Calculated properties

GeS2 (space group P42/nmc), sheet, 1 layer by LDA => electron affinity χ 3.84 eV
PbI2 (space group P42/mnm), (001) surface, 7.1 Å film by PBEsol => mean nearest-neighbour (NN) spacing 3.097 Å, film thickness (nucleus to nucleus) 4.593 Å, shortest interatomic contact 3.039 Å
Cu₃Al₄ (space group C2/m), Ga-on-Al substitution (Ga(Al)) (next to 5 Al and 7 Cu), 1 in 20 by PBE => electronic DOS in a window of about ±0.4 eV centered on the Fermi energy 0.340 states/eV per atom
Na2TaNbO6 (space group R-3), (11-20) surface, 5.5 Å film by PBE => mean nearest-neighbour (NN) spacing 1.953 Å, film thickness (nucleus to nucleus) 4.772 Å, shortest interatomic contact 1.798 Å
D0c Pt₃Al by PBE => electronic DOS in a window of about ±0.2 eV centered on the Fermi energy 0.491 states/eV per atom
wurtzite InSb, (101̄0)-oriented surface, 15.9 Å film by PBEsol => ionization potential (IP) 4.52 eV; vs measured: InSb (F-43m): ionisation energy 4.8 eV (sum of gap and electron affinity)
InGa2PSb2 (space group P3m1), (11-20) surface, 8.7 Å film by PBE+D3(BJ) (remark: doubtful: it includes the strain energy of another functional's geometry) => surface formation energy 0.54 J m⁻²
WSSe (space group R3m), two-dimensional crystal, 3 layers by PBE+D3(BJ) => energy of cleavage 0.66 J m⁻²
rutile-type SiO₂, (001)-oriented surface, 8.1 Å film by PBE => electron affinity χ 4.37 eV; vs measured: SiO2 (amorphous): electron affinity 0.9 eV (300 K, approximate)
Fe₄MnCo₂Pt (space group P4/mmm) by optB88-vdW => electronic DOS in a window of about ±0.4 eV centered on the Fermi energy 1.067 states/eV per atom, spin polarization P close to the Fermi level -25.80 %, largest single-site spin moment (m_max) 2.687 Bohr magnetons
C (space group Fmmm), sheet, 4 layers by LDA => energy of cleavage 0.12 J m⁻²
SrAu₂As₂ (space group P4/nmm), (100)-oriented surface, 6.8 Å film by PET-OMAD-S (machine-learned potential) => surface formation energy 0.53 J m⁻²
SnGe3Se8 (space group P-4) by PBEsol => cell parameter a 5.817 Å, c-axis lattice parameter 9.843 Å
Al₁₃Os₄ (space group P1̄), Fe-on-Al substitution (Fe(Al)) (site 7 of 7), 1 in 26 by SevenNet-l3i5 (machine-learned potential) => energy of substitution 0.40 eV
Au by r2SCAN => largest normal-mode wavenumber at the simulation cell's Brillouin-zone center 138.6 1/cm, Poisson's ratio (Hill) 0.442, longitudinal wave speed c_L in a polycrystal 3.106 km s⁻¹, transverse wave speed c_T in a polycrystalline solid 1.001 km s⁻¹, Debye temperature from elastic constants 130.6 K; vs measured: Poisson's ratio 0.44 (fcc), longitudinal speed of sound 3240 m/s (293 K, hard drawn), transverse speed of sound 1.2 km/s (approximate), Debye temperature 165 K (fcc, 0 K, calorimetric)
TaNbW₂ (space group P2/m), neutral Nb on the W site (Nb(W)), 32-atom cell, from the pure elements by LDA (remark: doubtful: it includes the strain energy of another functional's geometry) => defect formation enthalpy ΔH_f 0.12 eV
AgBiS₂ (space group R3̄m), (112̄0)-oriented surface, 4.1 Å film by PBEsol => mean nearest-neighbour (NN) spacing 2.387 Å, film thickness (nucleus to nucleus) 1.749 Å, shortest interatomic contact 2.335 Å
InAlN₂ (space group P3m1), (112̄0)-oriented surface, 9.9 Å film by PBEsol => mean nearest-neighbour (NN) spacing 1.922 Å, film thickness (nucleus to nucleus) 8.694 Å, shortest interatomic contact 1.812 Å
Ba₂TiVO₆ (space group P4/mmm) by PBE (remark: doubtful: the smearing may have much effect on the result) => largest single-site spin moment (m_max) 0.866 Bohr magnetons
HfS₂, I-on-S substitution (I(S)) in a sheet, 1 in 24 by LDA (remark: doubtful) => vacuum work function 5.35 eV
Si₅GeSn₄ (space group Cm), Sb-on-Sn substitution (Sb(Sn)) (next to 2 Ge and 2 Si), 25% Sb by PBE => calculated energy gap between occupied and unoccupied states 0.000 eV
YMn₆Sn₆ (space group P6/mmm) by PBE => atomic volume 17.8 Å³/atom
YP (space group Fm3̄m), (001)-oriented surface, 8.4 Å film by rev-vdW-DF2 (remark: doubtful) => electronic DOS in a window of about ±0.2 eV centered on the Fermi energy 0.076 states/eV per atom
K₂PtC₂ (space group P3̄m1) by PBEsol => atomic volume 23.4 Å³/atom